Computed values

crystal & space group & case & method & remark & result \\
\hline
Al(CH2CHCH2)(CH3)2* → Al(CH2CHCH2)(CH3)* + CH3* on Al-terminated Ni2Al3(10-11) & - & - & optB88-vdW//rev-vdW-DF2 & the same calculation in rev-vdW-DF2 missed its lab check & E_TS − E_IS, with the adsorbed reactant as initial state 0.38 eV; apparent activation energy relative to the gas-phase reactant -1.90 eV \\
hexagonal niobium disilicide (NbSi2) & P6_222 & cadmium diffusion by exchange with a vacancy, at a Si lattice site with a paired Si vacancy, rich limits bounded by the pure elements or by spontaneously forming vacancies, no competing compounds included & PBEsol on r2SCAN geometries & the same calculation in r2SCAN missed its lab check; diffusion in real samples may be far faster & E_a for diffusion, equilibrium c_v, Nb-rich 2.52 eV; E_a for diffusion, equilibrium c_v, Si-rich 3.51 eV \\
splitting of SiCl3OH* into SiCl3* and OH* on the silicon-terminated (110) face of Mo3Si already carrying 11.8 adsorbed oxygen atoms per square nanometer & - & surface cell area 1.35 nm² & optB88-vdW//rev-vdW-DF2 & the same calculation in rev-vdW-DF2 missed its lab check on clean surfaces' barriers; the surface itself rearranges; it may split as it lands; the layer has a lower arrangement that the search missed; only an estimate, as no saddle converged & E_TS − E_IS, with the adsorbed reactant as initial state 1.96 eV \\
AlH(CH3)2 adsorbed on Al-terminated Al3Ta(110) precovered with 17.2 F per nm² & - & surface cell area 1.4 nm² & r2SCAN+rVV10//rev-vdW-DF2 & the same calculation in rev-vdW-DF2 missed its lab check on clean surfaces; the surface itself rearranges; an adsorbed state may be short-lived; it may split as it lands; the layer has a lower arrangement that the search missed; may include a further rebuilding of the surface; the layer is metastable & binding energy to the surface (negative if bound) -0.55 eV \\
aqueous reaction of water with the SiGe model cluster Si(GeH3)3-OH that breaks the Si–O bond & - & associative pathway in pure water, 3 extra explicit H2O & PBE0-D3(BJ)/SMD//B3LYP-D4 & this method missed its lab check; in ωB97M-V/SMD it lies below a neighboring minimum, so is no barrier from that side; the vibrations don't confirm a saddle & Gibbs free energy of the first transition state (Si-O bond formation and H transfer) relative to the separated reactants at 25 °C 78.8 kJ/mol \\
gaseous GeCl2(OtBu) & - & name: (tert-butoxo)dichlorogermanium & binary-encounter-Bethe (BEB) theory on G0W0 levels//ωB97X-D3(BJ) & not checked against measurements & Maxwellian electron-impact ionization rate coefficient at T_e = 2 eV 4.2e-16 m³/s; Maxwellian electron-impact ionization rate coefficient at T_e = 3 eV 3.9e-15 m³/s; Maxwellian electron-impact ionization rate coefficient at T_e = 5 eV 2.8e-14 m³/s; Maxwellian electron-impact ionization rate coefficient at T_e = 10 eV 1.6e-13 m³/s \\
oxidative attack of HO2⁻ on the Si–Si bond of the SiH(SiH3)2–SiH3 cluster model of Si in water & - & 1 M etchant, +2 explicit H2O, multi-step oxidation & r2SCAN-D4/SMD//B3LYP-D4 & this method missed its lab check & Gibbs energy of activation at 25 °C taken as the largest increase from the reactants or any preceding minimum 34.5 kJ/mol; lg(k/s⁻¹) per bond from Eyring theory at 25 °C and c(etchant) = 1 mol/L 6.8 \\
reaction Al(CH3CH(CH2)CH3)(dmap)* → Al(dmap)* + CH3CH(CH2)CH3* on Al/Cu-terminated η2-CuAl(001) (axes b < c < a) & - & dmap: 1-dimethylamino-2-propoxide & rev-vdW-DF2 & this method missed its lab check & E_TS − E_IS, with the adsorbed reactant as initial state 0.88 eV \\